DFT results

We ran GGA-PBEsol on orthorhombic NdMg5Pt3 intermetallic (Amm2) and found that its enthalpy of formation is -0.70 eV atom⁻¹.